DFT results

| Compound | Method | Remark | Result |
|---|---|---|---|
| amorphous Hf64Zr24Mg12 oxide | r2SCAN+rVV10 | a learned potential made the glass | specific heat capacity in the harmonic approximation at 100 K 0.130 J g⁻¹ K⁻¹; specific heat capacity in the harmonic approximation at 150 K 0.198 J g⁻¹ K⁻¹; specific heat capacity in the harmonic approximation at 200 K 0.252 J g⁻¹ K⁻¹; specific heat capacity in the harmonic approximation at 250 K 0.292 J g⁻¹ K⁻¹; specific heat capacity in the harmonic approximation at room temperature 0.321 J g⁻¹ K⁻¹; specific heat capacity in the harmonic approximation at 400 K 0.359 J g⁻¹ K⁻¹ |
| Se0.8In0.15Sb0.05 glass | r2SCAN+rVV10 | a learned potential made the glass | specific heat capacity in the harmonic approximation at 500 K 0.284 J g⁻¹ K⁻¹; specific heat capacity in the harmonic approximation at 600 K 0.285 J g⁻¹ K⁻¹ |
| Hf0.58Sr0.29Al0.07Zr0.06O1.68 glass | r2SCAN+rVV10 | a learned potential made the glass | specific heat capacity in the harmonic approximation at 500 K 0.369 J g⁻¹ K⁻¹; specific heat capacity in the harmonic approximation at 600 K 0.380 J g⁻¹ K⁻¹ |
| Hf0.59Nb0.29Y0.12O2.08 glass | r2SCAN+rVV10 | a learned potential made the glass | specific heat capacity in the harmonic approximation at 100 K 0.137 J g⁻¹ K⁻¹; specific heat capacity in the harmonic approximation at 150 K 0.205 J g⁻¹ K⁻¹; specific heat capacity in the harmonic approximation at 200 K 0.259 J g⁻¹ K⁻¹; specific heat capacity in the harmonic approximation at 250 K 0.299 J g⁻¹ K⁻¹; specific heat capacity in the harmonic approximation at room temperature 0.329 J g⁻¹ K⁻¹; specific heat capacity in the harmonic approximation at 400 K 0.367 J g⁻¹ K⁻¹ |
| Hf0.62Si0.27Zr0.11Ox glass | r2SCAN+rVV10 | a learned potential made the glass | specific heat capacity in the harmonic approximation at 100 K 0.136 J g⁻¹ K⁻¹; specific heat capacity in the harmonic approximation at 150 K 0.204 J g⁻¹ K⁻¹; specific heat capacity in the harmonic approximation at 200 K 0.258 J g⁻¹ K⁻¹; specific heat capacity in the harmonic approximation at 250 K 0.300 J g⁻¹ K⁻¹; specific heat capacity in the harmonic approximation at room temperature 0.332 J g⁻¹ K⁻¹; specific heat capacity in the harmonic approximation at 400 K 0.376 J g⁻¹ K⁻¹ |
| Te0.72Ge0.19S0.09 glass | r2SCAN+rVV10 | a learned potential made the glass | specific heat capacity in the harmonic approximation at 500 K 0.227 J g⁻¹ K⁻¹; specific heat capacity in the harmonic approximation at 600 K 0.228 J g⁻¹ K⁻¹ |
| silicon oxynitride glass (SiO1.854N0.098) | r2SCAN+rVV10 | a learned potential made the glass; the cells have voids | specific heat capacity in the harmonic approximation at 100 K 0.246 J g⁻¹ K⁻¹; specific heat capacity in the harmonic approximation at 150 K 0.396 J g⁻¹ K⁻¹; specific heat capacity in the harmonic approximation at 200 K 0.525 J g⁻¹ K⁻¹; specific heat capacity in the harmonic approximation at 250 K 0.634 J g⁻¹ K⁻¹; specific heat capacity in the harmonic approximation at room temperature 0.727 J g⁻¹ K⁻¹; specific heat capacity in the harmonic approximation at 400 K 0.870 J g⁻¹ K⁻¹ |
| S0.74As0.26 glass | r2SCAN+rVV10 | a learned potential made the glass | specific heat capacity in the harmonic approximation at 500 K 0.553 J g⁻¹ K⁻¹; specific heat capacity in the harmonic approximation at 600 K 0.560 J g⁻¹ K⁻¹ |
| Zn0.54In0.31Al0.15O1.23 glass | r2SCAN+rVV10 | a learned potential made the glass | specific heat capacity in the harmonic approximation at 100 K 0.208 J g⁻¹ K⁻¹; specific heat capacity in the harmonic approximation at 150 K 0.298 J g⁻¹ K⁻¹; specific heat capacity in the harmonic approximation at 200 K 0.368 J g⁻¹ K⁻¹; specific heat capacity in the harmonic approximation at 250 K 0.420 J g⁻¹ K⁻¹; specific heat capacity in the harmonic approximation at room temperature 0.457 J g⁻¹ K⁻¹; specific heat capacity in the harmonic approximation at 400 K 0.505 J g⁻¹ K⁻¹ |
| gallium-iron glass (75 at.% Ga and 25 at.% Fe) | r2SCAN | a learned potential made the glass | specific heat capacity in the harmonic approximation at 100 K 0.256 J g⁻¹ K⁻¹; specific heat capacity in the harmonic approximation at 150 K 0.310 J g⁻¹ K⁻¹; specific heat capacity in the harmonic approximation at 200 K 0.336 J g⁻¹ K⁻¹; specific heat capacity in the harmonic approximation at 250 K 0.349 J g⁻¹ K⁻¹; specific heat capacity in the harmonic approximation at room temperature 0.357 J g⁻¹ K⁻¹; specific heat capacity in the harmonic approximation at 400 K 0.365 J g⁻¹ K⁻¹ |
| Zn0.45In0.39W0.16O1.51 glass | r2SCAN+rVV10 | a learned potential made the glass | specific heat capacity in the harmonic approximation at 500 K 0.443 J g⁻¹ K⁻¹; specific heat capacity in the harmonic approximation at 600 K 0.456 J g⁻¹ K⁻¹ |
| Fe0.66Co0.24B0.1 glass | r2SCAN | a learned potential made the glass | specific heat capacity in the harmonic approximation at 100 K 0.236 J g⁻¹ K⁻¹; specific heat capacity in the harmonic approximation at 150 K 0.328 J g⁻¹ K⁻¹; specific heat capacity in the harmonic approximation at 200 K 0.378 J g⁻¹ K⁻¹; specific heat capacity in the harmonic approximation at 250 K 0.408 J g⁻¹ K⁻¹; specific heat capacity in the harmonic approximation at room temperature 0.427 J g⁻¹ K⁻¹; specific heat capacity in the harmonic approximation at 400 K 0.448 J g⁻¹ K⁻¹ |
| amorphous Sb31Se69 | r2SCAN+rVV10 | a learned potential made the glass | specific heat capacity in the harmonic approximation at 500 K 0.267 J g⁻¹ K⁻¹; specific heat capacity in the harmonic approximation at 600 K 0.268 J g⁻¹ K⁻¹ |
| In0.71Al0.22Zn0.07O1.46 glass | r2SCAN+rVV10 | a learned potential made the glass | specific heat capacity in the harmonic approximation at 500 K 0.477 J g⁻¹ K⁻¹; specific heat capacity in the harmonic approximation at 600 K 0.493 J g⁻¹ K⁻¹ |
| arsenic-tellurium-selenium glass (50 at.% As, 40 at.% Te and 10 at.% Se) | r2SCAN+rVV10 | a learned potential made the glass | specific heat capacity in the harmonic approximation at 100 K 0.195 J g⁻¹ K⁻¹; specific heat capacity in the harmonic approximation at 150 K 0.225 J g⁻¹ K⁻¹; specific heat capacity in the harmonic approximation at 200 K 0.238 J g⁻¹ K⁻¹; specific heat capacity in the harmonic approximation at 250 K 0.245 J g⁻¹ K⁻¹; specific heat capacity in the harmonic approximation at room temperature 0.249 J g⁻¹ K⁻¹; specific heat capacity in the harmonic approximation at 400 K 0.253 J g⁻¹ K⁻¹ |
| S0.5Ga0.2Ge0.16Se0.14 glass | r2SCAN+rVV10 | a learned potential made the glass | specific heat capacity in the harmonic approximation at 100 K 0.257 J g⁻¹ K⁻¹; specific heat capacity in the harmonic approximation at 150 K 0.334 J g⁻¹ K⁻¹; specific heat capacity in the harmonic approximation at 200 K 0.381 J g⁻¹ K⁻¹; specific heat capacity in the harmonic approximation at 250 K 0.409 J g⁻¹ K⁻¹; specific heat capacity in the harmonic approximation at room temperature 0.426 J g⁻¹ K⁻¹; specific heat capacity in the harmonic approximation at 400 K 0.445 J g⁻¹ K⁻¹ |
| amorphous Fe69Si17B14 | r2SCAN | a learned potential made the glass | specific heat capacity in the harmonic approximation at 100 K 0.238 J g⁻¹ K⁻¹; specific heat capacity in the harmonic approximation at 150 K 0.345 J g⁻¹ K⁻¹; specific heat capacity in the harmonic approximation at 200 K 0.411 J g⁻¹ K⁻¹; specific heat capacity in the harmonic approximation at 250 K 0.452 J g⁻¹ K⁻¹; specific heat capacity in the harmonic approximation at room temperature 0.478 J g⁻¹ K⁻¹; specific heat capacity in the harmonic approximation at 400 K 0.509 J g⁻¹ K⁻¹ |
| Co0.71B0.16Nb0.13 glass | r2SCAN | a learned potential made the glass | specific heat capacity in the harmonic approximation at 100 K 0.213 J g⁻¹ K⁻¹; specific heat capacity in the harmonic approximation at 150 K 0.297 J g⁻¹ K⁻¹; specific heat capacity in the harmonic approximation at 200 K 0.345 J g⁻¹ K⁻¹; specific heat capacity in the harmonic approximation at 250 K 0.374 J g⁻¹ K⁻¹; specific heat capacity in the harmonic approximation at room temperature 0.393 J g⁻¹ K⁻¹; specific heat capacity in the harmonic approximation at 400 K 0.415 J g⁻¹ K⁻¹ |
| calcium-zirconium-copper glass (40 at.% Ca, 40 at.% Zr and 20 at.% Cu) | r2SCAN | a learned potential made the glass; the alloy has partly unmixed | specific heat capacity in the harmonic approximation at 500 K 0.378 J g⁻¹ K⁻¹; specific heat capacity in the harmonic approximation at 600 K 0.379 J g⁻¹ K⁻¹ |
| amorphous As17Ge14Se57Te12 | r2SCAN+rVV10 | a learned potential made the glass | specific heat capacity in the harmonic approximation at 100 K 0.210 J g⁻¹ K⁻¹; specific heat capacity in the harmonic approximation at 150 K 0.249 J g⁻¹ K⁻¹; specific heat capacity in the harmonic approximation at 200 K 0.269 J g⁻¹ K⁻¹; specific heat capacity in the harmonic approximation at 250 K 0.279 J g⁻¹ K⁻¹; specific heat capacity in the harmonic approximation at room temperature 0.285 J g⁻¹ K⁻¹; specific heat capacity in the harmonic approximation at 400 K 0.291 J g⁻¹ K⁻¹ |
| Si0.68B0.17La0.15O1.84 glass | r2SCAN+rVV10 | a learned potential made the glass | specific heat capacity in the harmonic approximation at 100 K 0.241 J g⁻¹ K⁻¹; specific heat capacity in the harmonic approximation at 150 K 0.358 J g⁻¹ K⁻¹; specific heat capacity in the harmonic approximation at 200 K 0.455 J g⁻¹ K⁻¹; specific heat capacity in the harmonic approximation at 250 K 0.537 J g⁻¹ K⁻¹; specific heat capacity in the harmonic approximation at room temperature 0.605 J g⁻¹ K⁻¹; specific heat capacity in the harmonic approximation at 400 K 0.710 J g⁻¹ K⁻¹ |
| Ge0.44Te0.3Sb0.2As0.06 glass | r2SCAN+rVV10 | a learned potential made the glass | specific heat capacity in the harmonic approximation at 500 K 0.248 J g⁻¹ K⁻¹; specific heat capacity in the harmonic approximation at 600 K 0.249 J g⁻¹ K⁻¹ |
| Al0.57B0.43Ox glass | r2SCAN+rVV10 | a learned potential made the glass | specific heat capacity in the harmonic approximation at 100 K 0.263 J g⁻¹ K⁻¹; specific heat capacity in the harmonic approximation at 150 K 0.434 J g⁻¹ K⁻¹; specific heat capacity in the harmonic approximation at 200 K 0.586 J g⁻¹ K⁻¹; specific heat capacity in the harmonic approximation at 250 K 0.716 J g⁻¹ K⁻¹; specific heat capacity in the harmonic approximation at room temperature 0.824 J g⁻¹ K⁻¹; specific heat capacity in the harmonic approximation at 400 K 0.986 J g⁻¹ K⁻¹ |
| silicon lanthanum aluminum oxynitride glass (Si0.81La0.14Al0.05O0.655N0.833) | r2SCAN+rVV10 | a learned potential made the glass | specific heat capacity in the harmonic approximation at 500 K 0.750 J g⁻¹ K⁻¹; specific heat capacity in the harmonic approximation at 600 K 0.799 J g⁻¹ K⁻¹ |
| Si0.58B0.24Ge0.18O1.88 glass | r2SCAN+rVV10 | a learned potential made the glass; the cells have voids | specific heat capacity in the harmonic approximation at 100 K 0.263 J g⁻¹ K⁻¹; specific heat capacity in the harmonic approximation at 150 K 0.397 J g⁻¹ K⁻¹; specific heat capacity in the harmonic approximation at 200 K 0.510 J g⁻¹ K⁻¹; specific heat capacity in the harmonic approximation at 250 K 0.605 J g⁻¹ K⁻¹; specific heat capacity in the harmonic approximation at room temperature 0.686 J g⁻¹ K⁻¹; specific heat capacity in the harmonic approximation at 400 K 0.812 J g⁻¹ K⁻¹ |
| Al0.86Ti0.14Ox glass | r2SCAN+rVV10 | a learned potential made the glass | specific heat capacity in the harmonic approximation at 500 K 0.976 J g⁻¹ K⁻¹; specific heat capacity in the harmonic approximation at 600 K 1.03 J g⁻¹ K⁻¹ |
| amorphous Al71Ti29 oxide | r2SCAN+rVV10 | a learned potential made the glass | specific heat capacity in the harmonic approximation at 500 K 0.939 J g⁻¹ K⁻¹; specific heat capacity in the harmonic approximation at 600 K 0.985 J g⁻¹ K⁻¹ |
| Co0.82P0.18 glass | r2SCAN | a learned potential made the glass | specific heat capacity in the harmonic approximation at 100 K 0.236 J g⁻¹ K⁻¹; specific heat capacity in the harmonic approximation at 150 K 0.326 J g⁻¹ K⁻¹; specific heat capacity in the harmonic approximation at 200 K 0.374 J g⁻¹ K⁻¹; specific heat capacity in the harmonic approximation at 250 K 0.402 J g⁻¹ K⁻¹; specific heat capacity in the harmonic approximation at room temperature 0.419 J g⁻¹ K⁻¹; specific heat capacity in the harmonic approximation at 400 K 0.437 J g⁻¹ K⁻¹ |
| Co0.73Zr0.15B0.12 glass | r2SCAN | a learned potential made the glass | specific heat capacity in the harmonic approximation at 100 K 0.224 J g⁻¹ K⁻¹; specific heat capacity in the harmonic approximation at 150 K 0.301 J g⁻¹ K⁻¹; specific heat capacity in the harmonic approximation at 200 K 0.343 J g⁻¹ K⁻¹; specific heat capacity in the harmonic approximation at 250 K 0.368 J g⁻¹ K⁻¹; specific heat capacity in the harmonic approximation at room temperature 0.384 J g⁻¹ K⁻¹; specific heat capacity in the harmonic approximation at 400 K 0.402 J g⁻¹ K⁻¹ |
| zirconium hafnium oxide glass (Zr0.87Hf0.13O2) | r2SCAN+rVV10 | a learned potential made the glass | specific heat capacity in the harmonic approximation at 100 K 0.163 J g⁻¹ K⁻¹; specific heat capacity in the harmonic approximation at 150 K 0.257 J g⁻¹ K⁻¹; specific heat capacity in the harmonic approximation at 200 K 0.331 J g⁻¹ K⁻¹; specific heat capacity in the harmonic approximation at 250 K 0.384 J g⁻¹ K⁻¹; specific heat capacity in the harmonic approximation at room temperature 0.423 J g⁻¹ K⁻¹; specific heat capacity in the harmonic approximation at 400 K 0.471 J g⁻¹ K⁻¹ |
| amorphous Zn46In31Zr23 oxide | r2SCAN+rVV10 | a learned potential made the glass | specific heat capacity in the harmonic approximation at 500 K 0.499 J g⁻¹ K⁻¹; specific heat capacity in the harmonic approximation at 600 K 0.512 J g⁻¹ K⁻¹ |
| amorphous Ti70B30 | r2SCAN | a learned potential made the glass | specific heat capacity in the harmonic approximation at 500 K 0.627 J g⁻¹ K⁻¹; specific heat capacity in the harmonic approximation at 600 K 0.641 J g⁻¹ K⁻¹ |